{"compound": "ordered Ga0.5Al0.5N", "space_group": "Pmn2_1", "system": "(100) facet, 9.4 Å film", "method": "LDA", "remark": "doubtful: it includes the strain energy of another functional's geometry", "surface energy [J/m²]": 2.27}
{"compound": "Cu", "system": "(111) facet, 6.2 Å film", "method": "PW91", "remark": "doubtful: it includes the strain energy of another functional's geometry", "surface energy [J/m²]": 1.32, "measured": "Cu (Fm-3m): mean surface energy = 1.67 J/m²"}
{"compound": "In4O3Te3", "space_group": "Cm", "system": "(010) surface, 6.3 Å film", "method": "PET-MAD-S 1.6 (machine-learned potential)", "surface energy [J/m²]": 0.49}
{"compound": "Hf4Al2CN", "space_group": "P-3m1", "system": "(11-20) surface, 6.4 Å film", "method": "PBE", "remark": "doubtful: it includes the strain energy of another functional's geometry", "surface energy [J/m²]": 2.15}
{"compound": "TiVO4", "space_group": "Cmmm", "system": "(010) surface, 6.5 Å film", "method": "PBE", "remark": "doubtful: it includes the strain energy of another functional's geometry", "surface energy [J/m²]": 0.15}
{"compound": "ordered Ga0.5Al0.5As", "space_group": "Pmn2_1", "system": "(100) facet, 4.0 Å film", "method": "PBEsol", "surface energy [J/m²]": 0.62}
{"compound": "ordered Hg0.5Zn0.5Se0.5Te0.5", "space_group": "P3m1", "system": "(11-20) facet, 8.6 Å film", "method": "PBE+D3", "remark": "doubtful: it includes the strain energy of another functional's geometry", "surface energy [J/m²]": 0.35}
{"compound": "YSc2N3", "space_group": "Immm", "system": "(010) facet, 4.6 Å film", "method": "LDA", "remark": "doubtful: it includes the strain energy of another functional's geometry", "surface energy [J/m²]": 1.38}
{"compound": "delta′-Ti2N", "space_group": "I4_1/amd", "system": "(001) facet, 4.4 Å film", "method": "PBEsol", "surface energy [J/m²]": 1.96}
{"compound": "MoB-type WB", "system": "(110) facet, 6.6 Å film", "method": "PBEsol", "surface energy [J/m²]": 2.68}
{"compound": "Ga2AlP2As", "space_group": "P3m1", "system": "(11-20) facet, 3.9 Å film", "method": "PBE+D3", "remark": "doubtful: it includes the strain energy of another functional's geometry", "surface energy [J/m²]": 0.77}
{"compound": "CoPtSi4", "space_group": "R-3m", "system": "(11-20) facet, 5.8 Å film", "method": "PET-OMat-S (machine-learned potential)", "surface energy [J/m²]": 1.30}
{"compound": "scheelite HfGeO4", "system": "(001) facet, 5.3 Å film", "method": "PBE", "surface energy [J/m²]": 0.86}
{"compound": "ordered PdGe0.5Si0.5", "space_group": "Pmc2_1", "system": "(010) facet, 6.3 Å film", "method": "PBE", "surface energy [J/m²]": 1.42}
{"compound": "YVRu2", "space_group": "P4/mmm", "system": "(110) facet, 4.4 Å film", "method": "PBE", "remark": "doubtful: it includes the strain energy of another functional's geometry", "surface energy [J/m²]": 1.47}
{"compound": "In2AlAs3", "space_group": "Imm2", "system": "(010) facet, 18.9 Å film", "method": "LDA", "remark": "doubtful: it includes the strain energy of another functional's geometry", "surface energy [J/m²]": 0.66}